| formula | case | method | charge on the Zr atom from Hirshfeld population analysis (HPA) [e] | Hirshfeld charge on each isopropoxo ligand [e] |
|---|---|---|---|---|
| gaseous Zr(OiPr)3⁺ | singlet, cation of: triisopropoxozirconium | ωB97X-D3(BJ) | 1.14 | -0.05 |